r2SCAN+rVV10 run on two-layer Lu2CCl2 (remark: this method failed a lab check: normal stiffness) finished: normal interface stiffness (K_nn) = 49.6 GPa/nm
r2SCAN+rVV10 run on bilayer Ca3Cu2O4Br2 (remark: this method failed a lab check: normal stiffness) finished: normal interface stiffness (K_nn) = 35.5 GPa/nm
r2SCAN+rVV10 run on two-layer LiAuI4 (remark: this method failed a lab check: normal stiffness) finished: normal interface stiffness (K_nn) = 43.5 GPa/nm
r2SCAN+rVV10 run on two-layer TiBr2 (remark: this method failed a lab check: normal stiffness) finished: normal interface stiffness (K_nn) = 42.5 GPa/nm
r2SCAN+rVV10 run on two-layer TaS2 finished: normal interface stiffness (K_nn) = 70.5 GPa/nm, interlayer shear stiffness = 22.9 GPa/nm, vdW gap between facing atomic planes = 2.986 Å
r2SCAN+rVV10 run on two-layer Ti2PTe2 finished: normal interface stiffness (K_nn) = 47.8 GPa/nm, interlayer shear stiffness = 15.6 GPa/nm, vdW gap between facing atomic planes = 3.430 Å
r2SCAN+rVV10 run on two-layer Li2WSe4 finished: normal interface stiffness (K_nn) = 30.2 GPa/nm, interlayer shear stiffness = 20.2 GPa/nm, vdW gap between facing atomic planes = 2.345 Å
r2SCAN+rVV10 run on two-layer TaNi2TeSe finished: normal interface stiffness (K_nn) = 53.8 GPa/nm, interlayer shear stiffness = 14.4 GPa/nm, vdW gap between facing atomic planes = 3.283 Å
r2SCAN+rVV10 run on two-layer PbBi2S4 finished: normal interface stiffness (K_nn) = 36.1 GPa/nm, interlayer shear stiffness = 16.4 GPa/nm, vdW gap between facing atomic planes = 2.761 Å
r2SCAN+rVV10 run on two-layer TiTe5 finished: normal interface stiffness (K_nn) = 44.3 GPa/nm, interlayer shear stiffness = 5.1 GPa/nm, vdW gap between facing atomic planes = 2.189 Å
r2SCAN+rVV10 run on bilayer In2S5 finished: normal interface stiffness (K_nn) = 83.4 GPa/nm, interlayer shear stiffness = 35.8 GPa/nm, vdW gap between facing atomic planes = 2.554 Å
r2SCAN+rVV10 run on bilayer SnP2S6 finished: normal interface stiffness (K_nn) = 49.6 GPa/nm, interlayer shear stiffness = 12.5 GPa/nm, vdW gap between facing atomic planes = 3.206 Å